Simulation summary

1. trigonal ReVS3Te [P3m1]: HSE06+D3(BJ) arithmetic mean of the Voigt and Reuss shear moduli 56.99 GPa, E_VRH 137.5 GPa, C11 220.1 GPa, C12 36.56 GPa, C13 30.05 GPa, C33 108.4 GPa
2. kesterite CdCu2GeS4: r²SCAN harmonic average of the effective mass of holes over crystal directions 0.366 m_0
3. rhombohedral ordered GaAs0.625Sb0.375 [R3m]: PET-OMAD-S (machine-learned potential) average volume per atom 24.8 Å3/atom
4. orthorhombic In2AlPd9 [Immm], (001) biaxial strain, ε = +1.6%: GGA-PBEsol (remark: without LO-TO splitting) top zone-centre optical mode 247 cm^-1
5. A15 AuZr3: OFR2 (remark: doubtful: it includes the strain energy of another functional's geometry) formation energy -0.37 eV/atom
6. trigonal ZrSc2Ba3O9 [P-3m1], under biaxial strain of +4.5% in the (11-20) plane, other dimensions fixed: r²SCAN (remark: without LO-TO splitting) top zone-centre optical mode 621 cm^-1
7. cubic RhRb3H6 [Fm-3m], -2.4% strain applied along the [110] axis: r²SCAN calculated band gap 3.42 eV
8. tetragonal Al3GaIn4As8 [P-4m2]: BLYP average volume per atom 27.9 Å3/atom